First-principles data

r2SCAN+rVV10 predicts that one Fe atom on free-standing monolayer h-BN with a four-atom hole (one B and its three neighbours) (where it lands) has a QTAIM charge of Fe of 0.37 e, a Hirshfeld spin moment of Fe of 2.25 Bohr magnetons, a N↑ − N↓ of 2 Bohr magnetons and a distance of closest approach between Fe and B atoms of 1.98 Å.

LAK on r2SCAN geometries gives an O atom (bonded to 3 In and 1 Ga; 3.54 Å from the defect) at interstitial H (charge +1; as a hydroxyl; nearest metals Zn at 2.3 Å, Zn at 2.4 Å, Zn at 2.5 Å, In at 2.5 Å and In at 2.7 Å) in amorphous InGaZnO4 (remark: such values missed their lab check; a learned potential made the glass) a C_Q (e²qQ/h) of ¹⁷O of 2.04 MHz.

r2SCAN-D4/SMD//B3LYP-D4 predicts that the Ge-Ge bond-breaking attack of NH2O⁻(aq) on the GeH2(GeH3)-GeH3 cluster model of germanium (explicit solvation by 3 extra waters, 1 molar etchant, direct channel, not via an adduct) (remark: this method missed its lab check; ωB97M-V's barriers for Ge and SiGe are far above those from measured etch rates) has a ΔG‡(25 °C, largest rise from reactants or any earlier minimum) of 111.1 kJ/mol and a log10 of the Eyring rate constant per bond (s⁻¹) at 25 °C and 1 M etchant of -6.7.

LAK on r2SCAN geometries gives an O atom (bonded to 1 Ga and 2 Zn at 1.81 to 1.95 Å) in amorphous Ga-Zn-O with Ga:Zn = 1:1 (non-defective cell, melt-quench realization 1) (remark: such values missed their lab check; a learned potential made the glass; the sign means little, as η is near 1) a C_Q (e²qQ/h) of ¹⁷O of -4.39 MHz.

HSE06-D3(BJ)//r2SCAN+rVV10 predicts that the reaction O-SiMe2(NMe2)* + H → O-SiMe2(NMeCH2)* + H2 (hydrogen abstraction by a radical; following O-H* + SiMe2(NMe2)2 → O-SiMe2(NMe2)* + HNMe2; the grafted Si is bonded to one O of the surface) on α-cristobalite SiO2(101) with 4.9 single silanols per nm² (1.63 nm² cell) (remark: not checked against measurements) has an E_ads of the unreacted molecule (negative = bound) of 0.04 eV, a reaction energy with both reactants and products at infinite separation of -0.29 eV, a reaction energy ΔE, separated reactants → adsorbed products (before desorption) of -0.34 eV and an E_des (product) of 0.05 eV.

r2SCAN gives Ni on Hf's site in monoclinic HfO2 (P21/c) (in its lowest form at each charge) (remark: the supercell may bias an open shell's anisotropy; not checked against measurements) a slope of defect formation energy vs. (001) biaxial tensile strain, charge state -2, Fermi level at VBM of -25 meV/% and a ∂E_form/∂ε for [100] uniaxial loading with free lateral relaxation, tensile strain positive, charge -2, Fermi energy at the VBM of -90 meV/%.

RPBE predicts that H diffusion in the Ru bulk (remark: the same calculation in r2SCAN missed its lab check) has a migration barrier of the interstitial H of 0.49 eV.

rev-vdW-DF2 on r2SCAN+rVV10 geometries gives the system of one He atom and an unsupported graphene layer with one vacant C site (remark: r2SCAN+rVV10 missed its lab check on the few such cases measured; partly strain, at r2SCAN+rVV10's lattice constant) an energy of the penetration transition state with respect to the free gas of 3.36 eV.

ωB97M-V//r2SCAN+rVV10 gives the reaction Ga* + 3 F* + 2 Al(CH3)3(g) → Ga vacancy + GaF(CH3)2(g) + 2 AlF(CH3)2(g) at a top Ga atom (originally bonded to 3 F and 2 O) on fluorinated (010)-oriented beta-phase Ga2O3, fluorine areal density 11.6×10¹⁴ cm⁻² (A = 1.37 nm² per surface cell) (remark: r2SCAN+rVV10 missed its lab check on which materials etch; the surface is metastable, as it has a lower form) an overall reaction energy per atom removed of 2.16 eV.

CCSD(T)//ωB97X-D3(BJ) predicts that the gas-phase dissociative ionization e⁻ + SiH2(NEt2) → SiH(NEt2) + H⁺ + 2 e⁻ (remark: not checked against measurements) has a 0 K thermochemical limit for the reaction of 15.69 eV.

ωB97M-V/SMD//B3LYP-D4 predicts that the Si-O bond-breaking step in wet etching of Ga silicate by aqueous H3PO4 (cluster model Si(OH)3-OGa(OH)2(H2O)) (explicit solvation by 3 further H2O, 1 mol dm⁻³ etchant, by an associative mechanism) (remark: this method missed its lab check; the change with temperature is unreliable; the metal has fewer neighbors than in many solids, so may react far more easily than its film; the metal may hold too few waters; forms with a further bridge, which can be much lower, were left out) has a ΔG‡(80 °C, largest rise from reactants or any earlier minimum) of 67.6 kJ/mol, a log10 of the Eyring rate constant per bond (s⁻¹) at 80 °C and 1 M etchant of 2.9, a ΔG‡(160 °C, largest rise from reactants or any earlier minimum) of 81.3 kJ/mol and a log10 of the Eyring rate constant per bond (s⁻¹) at 160 °C and 1 M etchant of 3.2.

B2GP-PLYP-D3(BJ)//ωB97X-D3(BJ) gives the gas-phase dissociative electron attachment e⁻ + BCl2(NHtBu) → BCl(NHtBu) + Cl⁻ (remark: not checked against measurements) a 0 K thermochemical limit for the reaction of 1.53 eV.

RPBE//rev-vdW-DF2 gives CH3CCH2 adspecies on the Si termination of tetragonal WSi2(112) (remark: the same calculation in rev-vdW-DF2 missed its lab check) a reaction energy of formation from gaseous CH4 and gaseous H2 of 2.86 eV.

ωB97M-V without VV10//ωB97X-D3(BJ) predicts that gaseous ReOF4 (name: tetrafluorooxorhenium) has a permanent dipole moment of 0.87 D.

rev-vdW-DF2 gives the reaction 4/3 AlH3(N(CH3)3)(g) + 1/2 [RhCl(CO)2]2(g) → RhAl(s) + 1/3 AlCl3(g) + 4/3 N(CH3)3(g) + 2 CO(g) + 2 H2(g) (remark: this method missed its lab check, putting depositions too far uphill) an electronic energy of reaction of -1.52 eV, a reaction free energy at 200 °C with each gas at 1 bar of -4.05 eV, a reaction free energy at 300 °C with each gas at 1 bar of -4.53 eV and a reaction free energy at 400 °C with each gas at 1 bar of -5.01 eV.

optB88-vdW on rev-vdW-DF2 geometries predicts that an ordered monolayer of the phosphonic acid C8H19O3P (R-PO(OH)2 → RPO3* + H2, R = octyl) on clean Mo(110) (grafting density 4.09 molecules/nm², 2 per simulation cell) (remark: this kind of calculation missed its lab check; such changes were mostly too negative; noisy by about 0.05 eV) has a change in work function after coating (Δφ) of -1.28 eV.